Relaxed structures from a DFT study of the gas-phase protolysis MoO2F2 + H2O2 → MoO2(OOH)F + HF

They can include metastable forms and fragments. Learned potentials proposed many of the starting structures.

A free molecule (1 F, 1 H, 1 Mo and 4 O atoms, singlet), relaxed in ωB97X-D3(BJ):
7
pbc="F F F"
Mo 0.487 0.344 -0.43
F -0.671 0.967 -1.729
O 1.079 -1.165 -0.815
O 1.784 1.382 -0.34
O -0.207 0.288 1.356
O -1.315 -0.458 0.808
H -1.158 -1.357 1.15

The reactants' complex (2 F, 2 H, 1 Mo and 4 O atoms, singlet), relaxed in ωB97X-D3(BJ):
9
pbc="F F F"
Mo -0.399 -0.37 -0.948
F -2.001 0.072 -0.08
F -1.115 -0.405 -2.641
O 0.865 0.732 -1.041
O 0.236 -1.882 -0.712
O 0.054 -0.054 1.328
H -0.57 0.585 1.713
O 1.328 0.493 1.631
H 1.601 0.828 0.75
